Simulation summary

| formula | space group | system | method | result |
|---|---|---|---|---|
| surface reaction CH3CHCHN(CH3)CH3(a) → N(CH3)2(a) + CH3CHCH(a) on NiSi(010) terminated by both Ni and Si atoms (cell with b < a < c) | - | - | RPBE//rev-vdW-DF2 | activation barrier relative to the adsorbed reactant 0.76 eV; saddle-point energy with respect to the gaseous reactant 0.34 eV |
| PtAl2 | Fm-3m | fluorite-type structure, under a constant hydrostatic pressure of 4 GPa, in tension along [111], other stresses relaxed, stress and strain counted from the hydrostatic state | r²SCAN | volume change at 1% tensile strain 0.3 %; volume change at 2.5% tensile strain 0.6 %; volume change at 5% tensile strain 1.3 %; volume change at 7.5% tensile strain 1.9 %; volume change at 10% tensile strain 2.3 %; volume change at 12.5% tensile strain 2.5 % |